- ordered TlI0.4Cl0.6 (C2/m): r²SCAN with spin–orbit coupling valence spin splitting 0.00 meV, valence spin splitting coefficient α 0.00 eV Å, conduction spin splitting 0.00 meV, conduction spin splitting coefficient α 0.00 eV Å